Computed values

When ZnBa3P2S (P4/mmm) is calculated with DFT (PBE), the cell parameter a is 4.649 Å, the lattice parameter c is 10.90 Å, the crystal density is 4.026 g/cm^3 and the ⟨dNN⟩ is 2.743 Å.

When ordered Sn0.2Ge0.8Se0.2Te0.8 (Cm) is calculated with r2SCAN meta-GGA, the cell parameter a is 7.791 Å, the b is 4.201 Å, the lattice parameter c is 17.28 Å, the crystal density is 5.897 g/cm^3, the ⟨dNN⟩ is 2.770 Å and the lattice parameter β (conventional cell) is 96.14 °.

When platinum nickel silicide (PtNi3Si4) (Pm) is calculated with DFT (PBEsol), the cell parameter a is 5.214 Å, the b is 3.417 Å, the lattice parameter c is 5.660 Å, the crystal density is 7.963 g/cm^3, the ⟨dNN⟩ is 2.298 Å and the lattice parameter β (conventional cell) is 90.24 °.

We ran DFT (PBEsol) on low quartz (SiO2) (ε_[0001] = +2.4%, uniaxial) and found that its cell parameter a is 4.955 Å, its lattice parameter c is 5.584 Å, its crystal density is 2.521 g/cm^3, its ⟨dNN⟩ is 1.621 Å, its shortest Si–X distance (X in the first shell) is 1.621 Å and its d_max from Si to its first coordination shell is 1.625 Å. In experiments on unstrained SiO2 (α-quartz, P3121), a = 4.913, c = 5.405 Å. In experiments on unstrained SiO2 (β-quartz (low-temperature form, trigonal), P3121), the density is 2.65 g/cm³ (293 K).